Calculated properties

Within PET-MAD-S 1.6 (machine-learned potential), a neutral In monovacancy in AgInPt<sub>6</sub> in No. 123 (32-atom cell, from the pure elements) is found to have a defect formation energy of 2.76 eV.
Within r2SCAN+SOC, a neutral Rh vacancy in ScRhCu2 in P4/mmm (32-atom cell, from the pure elements) (remark: doubtful: it includes the strain energy of another functional's geometry) is found to have a defect formation energy of 2.46 eV.
A neutral Ta monovacancy (site 2 of 3) in C<sub>6</sub>Hf<sub>2</sub>Ta<sub>3</sub>V in No. 156 (48-atom cell, from the pure elements) was studied in DFT-LDA (remark: doubtful: it includes the strain energy of another functional's geometry), where its defect formation energy equals 6.13 eV.
A neutral Se monovacancy (site 2 of 2) in As<sub>2</sub>SSe<sub>3</sub>Sn<sub>6</sub> in No. 2 (36-atom cell, from the pure elements) was studied in HSE06 hybrid DFT (remark: doubtful: it includes the strain energy of another functional's geometry), where its defect formation energy equals 0.81 eV.
Within r2SCAN meta-GGA, a neutral Cu monovacancy (site 1 of 2) in Cu<sub>3</sub>S<sub>4</sub>Ti in No. 121 (32-atom cell, from the pure elements) is found to have a defect formation energy of 1.52 eV.
Within DFT-LDA, a neutral Sc vacancy in rock-salt ScN in Fm-3m (32-atom cell, Sc-rich) (remark: doubtful: it includes the strain energy of another functional's geometry) is found to have a defect formation energy of 10.09 eV.
A neutral Cd-on-Mg antisite defect in Cd<sub>2</sub>MgO<sub>4</sub>Zn in No. 10 (32-atom cell, from the pure elements) was studied in r2SCAN meta-GGA, where its defect formation energy equals 3.57 eV.
A neutral Se vacancy in Sc3SeS2 in Immm (30-atom cell, from the pure elements) was studied in r2SCAN meta-GGA, where its defect formation energy equals 3.72 eV.
Neutral N at an interstitial site in Fe<sub>12</sub>Zr in No. 71 (26-atom cell, Fe-rich) was studied in DFT (PBEsol) (remark: doubtful: it relaxed to a cell whose proportions differ from the given one's by over 8%), where its defect formation energy equals -1.29 eV.
Within MACE-MPA-0 (machine-learned potential), a neutral Pt monovacancy (next to 6 Te) in PtSeTe in No. 164 (36-atom cell, from the pure elements) (remark: doubtful: it includes the strain energy of another functional's geometry) is found to have a defect formation energy of 1.48 eV.
A neutral Cu-on-Ga antisite defect (8-fold site) in Cu<sub>5</sub>Ga<sub>2</sub>Mg in No. 123 (32-atom cell, from the pure elements) was studied in r2SCAN meta-GGA, where its defect formation energy equals 0.53 eV.
A neutral S monovacancy (site 2 of 2) in titanium disulfide in No. 87 (36-atom cell, S-rich) was studied in DFT (PBEsol) (remark: doubtful), where its defect formation energy equals 2.01 eV.
A neutral Ni-on-Co antisite defect in CoNi<sub>3</sub> in No. 187 (36-atom cell, Ni-rich) was studied in MACE-MPA-0 (machine-learned potential), where its defect formation energy equals 0.04 eV.
A neutral Ge interstitial in Sn3Ge3Si4 in Cm (30-atom cell, from the pure elements) was studied in OFR2 (remark: doubtful: it includes the strain energy of another functional's geometry), where its defect formation energy equals 3.14 eV.
A neutral Sr monovacancy in AuSrZn<sub>3</sub> in No. 107 (25-atom cell, from the pure elements) was studied in HSE06 hybrid DFT (remark: doubtful: it includes the strain energy of another functional's geometry), where its defect formation energy equals 2.88 eV.
Within r2SCAN meta-GGA, a neutral Ga monovacancy (next to 2 As and 2 Sb) in As<sub>3</sub>Ga<sub>3</sub>InSb in No. 38 (32-atom cell, from the pure elements) (remark: doubtful) is found to have a defect formation energy of 2.76 eV.